Calculated properties

formula & symmetry & theory & remark & result \\
\hline
RbNaInF5 & C2/c & r2SCAN & - & energy separation ΔE to the next valence band 0.00 eV \\
NbFe$_{2}$Ni & P4/mmm, no. 123 & r2SCAN & - & number of electrons in occupied 4d states per Nb atom 4.4; occupied Nb 4d band centre relative to E$_{F}$ -3.18 eV; number of electrons in occupied 3d states per Fe atom 6.8; occupied Fe 3d band centre relative to E$_{F}$ -2.43 eV; number of electrons in occupied 3d states per Ni atom 8.8; occupied Ni 3d band centre relative to E$_{F}$ -2.33 eV \\
Mg2GaSn2 & Cmc21 & r2SCAN & - & number of electrons in occupied 4s states per Ga atom 1.6; occupied Ga 4s band centre relative to E$_{F}$ -5.25 eV; number of electrons in occupied 4p states per Ga atom 2.2; occupied Ga 4p band centre relative to E$_{F}$ -3.49 eV; number of electrons in occupied 5s states per Sn atom 1.6; occupied Sn 5s band centre relative to E$_{F}$ -7.02 eV \\
Zr$_{2}$Rh$_{2}$Sn & P4/mbm, no. 127 & r2SCAN & - & unscreened Drude plasma energy 3.38 eV; lowest bare plasma energy over all polarisations 2.74 eV; energy of the lowest-lying plasmon 15.37 eV; solar absorptance at zero transmittance 41 %; daylight transmittance of a 10 nm film 21 %; hyperbolic bandwidth 0.00 eV \\
Sr$_{5}$Sn$_{2}$ & C2/c, no. 15 & r2SCAN & metallic, and in good metals electrons carry most of the heat & bulk modulus divided by modulus of rigidity 1.82; longitudinal sound velocity v$_{L}$ 3.10 km/s; shear-wave speed c$_{s}$ 1.75 km/s; average speed of sound 1.94 km/s; θ$_{D}$ 166 K; amorphous limit of the lattice thermal conductivity 0.30 W/(m K) \\
Nb$_{4}$Ru$_{5}$In & P4/mmm, no. 123 & r2SCAN & - & logarithmic volume derivative of the magnetic moment 5.30; bulk modulus B 220 GPa \\
TaRhCu2 & I-4m2 & r2SCAN & - & N_5d(E$_{F}$) of Ta in states/(eV·Ta atom) 1.27; N_4d(E$_{F}$) of Rh in states/(eV·Rh atom) 0.28; N_3d(E$_{F}$) of Cu in states/(eV·Cu atom) 0.12 \\
C8H24Cl2N2Si4 & P21/c & r2SCAN+rVV10 & - & number of electrons in occupied 2p states per N atom 4.6; occupied N 2p band centre relative to the VBM -2.77 eV; number of electrons in occupied 1s states per H atom 0.7; occupied H 1s band centre relative to the VBM -5.00 eV; number of electrons in occupied 3p states per Si atom 1.4; occupied Si 3p band centre relative to the VBM -3.84 eV \\
Sr11In3Al4 & Fm-3m & r2SCAN & - & calculated electronic band gap 0.0 eV \\
BiRh3Te5 & P2/m & r2SCAN & - & heat of formation -0.4 eV/atom \\
Ni2PtZn & P4/mmm & r2SCAN & - & C$_{abs}$/V of a small sphere in water (400–700 nm) 16 μm²/μm³; C$_{abs}$/V of a small sphere in water (700–1350 nm) 3.9 μm²/μm³ \\
AgPI$_{3}$ & P-1, no. 2 & r2SCAN+rVV10 & - & number of electrons in occupied 4d states per Ag atom 9.9; occupied Ag 4d band centre relative to the VBM -3.20 eV; number of electrons in occupied 3p states per P atom 3.0; number of electrons in occupied 5p states per I atom 5.2; occupied I 5p band centre relative to the VBM -2.31 eV \\
AgTe$_{4}$Se$_{7}$ & Cm, no. 8 & r2SCAN+rVV10 & - & N_4d(E$_{F}$) of Ag in states/(eV·Ag atom) 0.049; N_5s(E$_{F}$) of Te in states/(eV·Te atom) 0.029; N_5p(E$_{F}$) of Te in states/(eV·Te atom) 0.42; N_4p(E$_{F}$) of Se in states/(eV·Se atom) 0.28 \\
CaLaAuSe$_{3}$ & P2$_{1}$/m, no. 11 & r2SCAN + SOC & - & spin-splitting energy ΔE (VB) 0.00 meV; spin-splitting parameter α of the valence band 0.00 eV Å; conduction-band spin splitting 0.00 meV; linear spin-splitting coefficient of the conduction band 0.00 eV Å \\
Ba$_{11}$Sb$_{10}$ & Immm, no. 71 & r2SCAN+rVV10 & - & calculated electronic band gap 0.0 eV \\
Hf$_{2}$Ni & C2/m, no. 12 & r2SCAN & - & hyperbolic bandwidth 0.00 eV; average interband ε₂ between 800 and 2500 nm 40 \\
RbTl$_{2}$TiBr$_{6}$ & P-1, no. 2 & r2SCAN+U+rVV10 & - & electron effective mass in a direction tilted 2 degrees from the a axis 2.0 m_e; electron effective mass in a direction tilted 23 degrees from the c axis 7.1 m_e; effective mass of electrons (10° from the normal to the a–c plane) 17 m_e \\
CaInNbO$_{5}$ & C2/c, no. 15 & r2SCAN & - & main component V$_{zz}$ of the EFG tensor at Ca 5.02 ×10²¹ V/m²; asymmetry parameter η of the Ca EFG tensor 0.40; magnitude of the Ca quadrupole coupling constant 4.95 MHz; highest ν$_{NQR}$(Ca) 1.04 MHz; main component V$_{zz}$ of the EFG tensor at In 8.06 ×10²¹ V/m²; asymmetry parameter η of the In EFG tensor 0.48 \\
Ac$_{3}$MnRe$_{2}$N$_{8}$ & P-3m1, no. 164 & r2SCAN & - & magnetization M 0.3 μ_B/atom \\
RbLiThSe$_{3}$ & Cmcm, no. 63 & HSE06 & - & calculated electronic band gap 3.2 eV \\
C$_{13}$H$_{14}$CoN$_{2}$O$_{8}$S$_{2}$ & P-1, no. 2 & r2SCAN+rVV10 & - & number of electrons in occupied 2p states per N atom 3.5; occupied N 2p band centre relative to the VBM -5.21 eV; number of electrons in occupied 1s states per H atom 0.6; occupied H 1s band centre relative to the VBM -6.98 eV; number of electrons in occupied 3d states per Co atom 7.2; occupied Co 3d band centre relative to the VBM -1.78 eV \\
KLiTiI6 & P312 & r2SCAN+rVV10 & - & calculated min. direct gap 1.27 eV; calculated SOC-corrected band gap 0.97 eV \\
Sc2Rh5SiB2 & P4/mbm & r2SCAN & - & main component V$_{zz}$ of the EFG tensor at B -0.39 ×10²¹ V/m²; asymmetry parameter η of the B EFG tensor 0.12; magnitude of the B quadrupole coupling constant 0.381 MHz; highest ν$_{NQR}$(B) 0.191 MHz \\
C$_{16}$H$_{12}$CoN$_{2}$O$_{4}$ & Cc, no. 9 & r2SCAN+rVV10 & - & logarithmic volume derivative of the magnetic moment -0.02; bulk modulus B 8.7 GPa \\